Simulation summary

## MgSc₂Al₉ (space group No. 123), Hf substituting for Sc (HfSc), substituted fraction x = 1/8
r²SCAN+SOC results
substitution energy: 0.24 eV

## Mo₃SnS₆Se₂ (space group No. 156), P substituting for S (PS) (site 2 of 6), substituted fraction x = 1/18
r²SCAN+rVV10 results
substitution energy: 1.62 eV

## AgCrTiS4 (space group P2/m), Mg substituting for Ag (site 1 of 2), 1 in 4
PBEsol results
substitution energy: -2.47 eV

## MgO₂ (space group No. 205), Cd substituting for Mg (CdMg), substituted fraction x = 1/16
OFR2 results
remark: doubtful: it includes the strain energy of another functional's geometry
substitution energy: 3.84 eV

## rhombohedral perovskite LaCuO₃, Bi substituting for Cu (BiCu), substituted fraction x = 1/8
SevenNet-l3i5 (machine-learned potential) results
substitution energy: -0.43 eV

## Pd₅Au₂Cu (space group No. 55), Li substituting for Pd (LiPd) (site 3 of 3), substituted fraction x = 1/20
HSE06 results
substitution energy: -1.13 eV

## Fe3Al2Si3 (space group P-1), Zr substituting for Al (13-fold site), 1 in 8
MACE-MPA-0 (machine-learned potential) results
substitution energy: 0.97 eV

## YAgTe₂O₈ (space group No. 82), Nb substituting for Te (NbTe) (site 1 of 2), substituted fraction x = 1/8
PBEsol results
substitution energy: -5.69 eV

## KLiS (space group No. 194), Cl substituting for S (ClS), substituted fraction x = 1/8
r²SCAN+D4 results
substitution energy: 1.32 eV

## AuAgS₄ (space group No. 13), P substituting for S (PS) (site 1 of 2), substituted fraction x = 1/16
r2SCAN results
substitution energy: 0.63 eV

## Li2O (space group Fm-3m), Re substituting for Li, 1 in 32
SCAN+rVV10 results
remark: doubtful: it includes the strain energy of another functional's geometry
substitution energy: 9.27 eV

## Ba2AuTe2F2 (space group P-4m2), Sb substituting for Te, 1 in 8
PET-MAD-S 1.6 (machine-learned potential) results
substitution energy: 1.05 eV

## Co₂Hf₃Ge₄ (space group No. 12), Si substituting for Ge (SiGe) (3-fold site), substituted fraction x = 1/16
PBEsol results
substitution energy: -0.57 eV

## 9R-BaRuO₃, Ca substituting for Ba (CaBa) (site 2 of 2), substituted fraction x = 1/6
r2SCAN results
substitution energy: 0.94 eV

## CuAsTe₃ (space group No. 4), Bi substituting for As (BiAs), substituted fraction x = 1/8
HSE06 results
substitution energy: -0.68 eV

## TiZr₂TaSe₈ (space group No. 12), As substituting for Se (AsSe) (site 1 of 4), substituted fraction x = 1/16
rVV10 results
substitution energy: 1.06 eV

## hcp Ru, substitutional Fe (FeRu), substituted fraction x = 1/36
r2SCAN results
substitution energy: 0.40 eV

## ordered Zr₀.₅Ti₀.₅Se₂ (space group No. 10), Cl substituting for Se (ClSe) (next to 1 Ti and 2 Zr), substituted fraction x = 1/16
r²SCAN+D3(BJ) results
substitution energy: -0.95 eV

## chalcopyrite CuInS₂ (space group No. 122), Ir substituting for Cu (IrCu), substituted fraction x = 1/8
LDA results
remark: doubtful: it includes the strain energy of another functional's geometry
substitution energy: 2.79 eV

## LN-type ZnSnO₃, Na substituting for Sn (NaSn), substituted fraction x = 1/8
SevenNet-l3i5 (machine-learned potential) results
substitution energy: 5.14 eV

## Zr3CN (space group R3m), Mo substituting for Zr (next to 3 N), 1 in 21
HSE06 results
remark: doubtful: it includes the strain energy of another functional's geometry
substitution energy: 1.92 eV

## YInO₃ (space group No. 185), Pt substituting for In (PtIn), substituted fraction x = 1/6
r2SCAN results
substitution energy: 4.49 eV

## wurtzstannite Cu₂ZnSiSe₄, Fe substituting for Zn (FeZn), substituted fraction x = 1/4
r2SCAN results
substitution energy: 0.96 eV

## IrGa₂ (space group No. 189), Sn substituting for Ga (SnGa) (12-fold site), substituted fraction x = 1/18
r²SCAN+SOC results
substitution energy: 1.07 eV

## ScAl₂B₃N₆ (space group No. 8), Zn substituting for Al (ZnAl) (site 2 of 2), substituted fraction x = 1/6
HSE06 results
substitution energy: 4.30 eV

## monoclinic ZnAs₂, Cd substituting for Zn (CdZn) (site 1 of 2), substituted fraction x = 1/16
N12 results
remark: doubtful: it includes the strain energy of another functional's geometry
substitution energy: 0.50 eV

## AgNO3 (space group P21212), Pb substituting for Ag, 1 in 8
HSE06 results
remark: doubtful: it includes the strain energy of another functional's geometry
substitution energy: 0.24 eV

## UIrSi₃ (space group No. 107), Pt substituting for Ir (PtIr), substituted fraction x = 1/5
PBEsol results
substitution energy: 0.27 eV

## In₃Al₂PSb₄ (space group No. 160), Sn substituting for Sb (SnSb) (site 2 of 4), substituted fraction x = 1/16
vdW-DF2 results
remark: doubtful: it includes the strain energy of another functional's geometry
substitution energy: 0.57 eV

## SnGeSi₄ (space group No. 164), In substituting for Sn (InSn), substituted fraction x = 1/6
OFR2 results
remark: doubtful: it includes the strain energy of another functional's geometry
substitution energy: 0.10 eV

## AgZn₂InTe₄ (space group No. 121), Cd substituting for In (CdIn), substituted fraction x = 1/4
r2SCAN results
substitution energy: 0.54 eV

## Pd₂Sn₃ (space group No. 194), Ag substituting for Pd (AgPd), substituted fraction x = 1/12
HSE06 results
substitution energy: 1.64 eV